The ligand transfer F* + AlCl(CH3)2 → CH3* + AlFCl(CH3), which hands CH3 to a top Zr atom (originally bonded to 6 F; already with 1 CH3 in place of as many F) on (100) face of β-ZrF$_4$ (periodic surface cell, 1.54 nm² in area) was studied in HSE06-D3(BJ)//r²SCAN+rVV10 (remark: r2SCAN+rVV10 missed its lab check on barriers; a barrierless path may exist; a higher saddle may lie on the way; a lower path may exist; the barrier may be largely the molecule's release from another site), where its intrinsic activation energy (relative to the adsorbed reactant) equals 1.25 eV, its energy of the TS referenced to the separated reactants equals -0.44 eV and its reverse activation energy from the adsorbed products equals 0.18 eV.
The etch step (*O)2(*S)SiF + H(g) → (*O)2SiHF + *S• (H• breaking the Si-S back bond, from the Si side; S in place of one of the site's O neighbours) on single-silanol-terminated (101) surface of α-cristobalite SiO$_2$ with a hydroxyl density of 4.9 nm⁻² (simulation box with 1.63 nm² in-plane area) was studied in HSE06-D3(BJ)//r²SCAN+rVV10 with a CCSD(T) cluster correction (remark: this method missed its lab check on barriers; a lower path may exist; semilocal DFT tends to lower or remove radicals' barriers), where its energy barrier from the adsorbed reactants to the transition state equals 0.54 eV, its ΔE‡ measured from the separated reactants equals 0.54 eV, its reverse barrier equals 0.22 eV and its E$_a$,overall (largest value of later-state energy minus earlier-state energy) equals 0.54 eV.